Calculated properties

Calculations on CoNi8 (space group I4/mmm) with PBEsol+SOC yield a density of states within about 0.2 eV of the Fermi level of 1.393 states/eV per atom, a largest spin moment on one atom of 1.767 μB and a largest orbital moment on one atom, in size of 0.072 μB.
With OFR2, we obtain for intermetallic Mg₂PdAg (space group #123) (remark: doubtful) a density of states within about 0.2 eV of the Fermi level of 0.339 states/eV per atom and a mean Fermi velocity of 8.874 10⁵ m/s.
With r2SCAN+SOC, we obtain for intermetallic TiTa₄ (space group #166) (ε_biax = -2.4% in the (0001) plane) a density of states within about 0.2 eV of the Fermi level of 1.474 states/eV per atom, an energy relative to the unstrained cell of 18.54 meV/atom and a mean in-plane stress, positive in tension of -7.171 GPa.
Calculations on HfW2AlN4 (space group P3m1) (on the lattice of NbW2AlN4) with DFT-r2SCAN yield a density of states within about 0.2 eV of the Fermi level of 0.541 states/eV per atom.
With DFT-HSE06, we obtain for Zr3TaSi4 (space group Pm) a density of states within about 0.2 eV of the Fermi level of 0.350 states/eV per atom.
With r2SCAN-L, we obtain for CsCoS₂ (cesium cobalt sulfide) (space group #71) a density of states within about 0.2 eV of the Fermi level of 0.612 states/eV per atom, a spin polarisation near the Fermi level of 41.67 % and a largest spin moment on one atom of 2.240 μB.
Calculations on intermetallic Rh₃Al₅ (space group #42) with DFT (LDA) yield a density of states within about 0.2 eV of the Fermi level of 0.407 states/eV per atom.
With rVV10, we obtain for intermetallic MgYAu₄ (space group #216) a density of states within about 0.2 eV of the Fermi level of 0.596 states/eV per atom.
With DFT-PBEsol, we obtain for HgBe3S2Te2 (space group P3m1) a density of states within about 0.2 eV of the Fermi level of 0.233 states/eV per atom.
Calculations on AlIn₂Se₂O₂ (space group #12) with DFT-HSE06 yield a density of states within about 0.2 eV of the Fermi level of 0.218 states/eV per atom.
Calculations on intermetallic Ru₂Al₃ (space group #139) (ε_biax = -1.5% in the (110) plane) with OFR2 yield a density of states within about 0.2 eV of the Fermi level of 0.256 states/eV per atom, an energy relative to the unstrained cell of 8.457 meV/atom and a mean in-plane stress, positive in tension of -6.599 GPa.
Calculations on intermetallic Nb₃Co₂Cu (space group #164) with DFT (LDA) yield a density of states within about 0.2 eV of the Fermi level of 0.863 states/eV per atom.
With DFT-HSE06, we obtain for Mg₅InSi (magnesium indium silicide) (space group #123) (remark: doubtful: the k-mesh, or the interpolation on it, may be too coarse) a density of states within about 0.2 eV of the Fermi level of 0.294 states/eV per atom.
Calculations on intermetallic WIr (space group #65) with rev-vdW-DF2 yield a density of states within about 0.2 eV of the Fermi level of 0.716 states/eV per atom and a mean Fermi velocity of 4.140 10⁵ m/s.
With PBEsol+U+SOC, we obtain for Co₂GaBiO₆ (cobalt gallium bismuth oxide) (space group #146) (remark: not the ground state) a density of states within about 0.2 eV of the Fermi level of 0.512 states/eV per atom, a largest spin moment on one atom of 2.652 μB and a largest orbital moment on one atom, in size of 0.155 μB.
With DFT (LDA), we obtain for L12 ZrIr₃ (space group #221) a density of states within about 0.2 eV of the Fermi level of 0.667 states/eV per atom and a mean Fermi velocity of 5.395 10⁵ m/s.
Calculations on MoRh (space group Cmmm) (on the lattice of VRh) with TM yield a density of states within about 0.2 eV of the Fermi level of 0.864 states/eV per atom and a mean Fermi velocity of 3.579 10⁵ m/s.
With DFT-PBEsol, we obtain for intermetallic Ba₂ZnAl₇ (space group #115) (remark: doubtful) a density of states within about 0.2 eV of the Fermi level of 0.312 states/eV per atom.
With r2SCAN+SOC, we obtain for intermetallic MgTiCu₄ (space group #216) a density of states within about 0.2 eV of the Fermi level of 0.520 states/eV per atom.
With optB86b-vdW, we obtain for 1T-VS₂ (space group #164) (+2.25% shear deformation between [112̄0] and [0001]) a density of states within about 0.2 eV of the Fermi level of 0.621 states/eV per atom, a mean Fermi velocity of 2.897 10⁵ m/s, a spin polarisation near the Fermi level of 6.35 % and a largest spin moment on one atom of 0.555 μB.
Calculations on ordered Sn₀.₂₅Si₀.₇₅ (space group #51) with DFT-HSE06 yield a density of states within about 0.2 eV of the Fermi level of 0.051 states/eV per atom.
Calculations on Ni₂PdS₄ (nickel palladium sulfide) (space group #65) (P = 6 GPa) with optB88-vdW yield a density of states within about 0.2 eV of the Fermi level of 0.558 states/eV per atom.
Calculations on Hf₂PdSi₂ (hafnium palladium silicide) (space group #71) (P = 4.5 GPa) with DFT-r2SCAN yield a density of states within about 0.2 eV of the Fermi level of 0.479 states/eV per atom.
Calculations on intermetallic Sc₄HfCu (space group #123) with DFT-r2SCAN yield a density of states within about 0.2 eV of the Fermi level of 1.110 states/eV per atom, a Drude plasma energy (mean over directions) of 2.657 eV, a Drude plasma energy (in the basal plane) of 3.033 eV, a Drude plasma energy (along c) of 1.669 eV, a resistivity times mean free path, ρλ (mean over directions) of 17.30 10⁻¹⁶ Ω m² and a resistivity times mean free path, ρλ (in the basal plane) of 14.56 10⁻¹⁶ Ω m².
With DFT-PBEsol, we obtain for LiCu₂Si (lithium copper silicide) (space group #225) (P = 10 GPa) a density of states within about 0.2 eV of the Fermi level of 0.208 states/eV per atom, a mean Fermi velocity of 11.06 10⁵ m/s, a shear modulus (Hill average) of 76.85 GPa, a Young's modulus (Hill average) of 199.3 GPa, an elastic constant C11 of 207.8 GPa and an elastic constant C12 of 141.2 GPa.
Calculations on intermetallic VRuRhZn (space group #216) with optB88-vdW yield a density of states within about 0.2 eV of the Fermi level of 0.266 states/eV per atom and a mean Fermi velocity of 2.886 10⁵ m/s.
Calculations on Fe₆AlGe (iron aluminum germanide) (space group #123) with LDA (VWN) yield a density of states within about 0.2 eV of the Fermi level of 0.617 states/eV per atom, a spin polarisation near the Fermi level of -61.67 % and a largest spin moment on one atom of 2.271 μB.
Calculations on BaSbAs (space group #38) (P = 4.5 GPa) with HSEsol (remark: doubtful) yield a density of states within about 0.2 eV of the Fermi level of 0.305 states/eV per atom.
Calculations on intermetallic Sr₂PdAl (space group #160) with DFT-HSE06 yield a density of states within about 0.2 eV of the Fermi level of 0.678 states/eV per atom and a mean Fermi velocity of 4.969 10⁵ m/s.
With r2SCAN-L, we obtain for Ti₃C₂N (space group #164) a density of states within about 0.2 eV of the Fermi level of 0.236 states/eV per atom.
Calculations on hexagonal Sb₂Te with HSE06+D3(BJ) yield a density of states within about 0.2 eV of the Fermi level of 0.073 states/eV per atom.
With r2SCAN+SOC, we obtain for intermetallic AlZr₃Ti₂ (space group #123) a density of states within about 0.2 eV of the Fermi level of 1.249 states/eV per atom.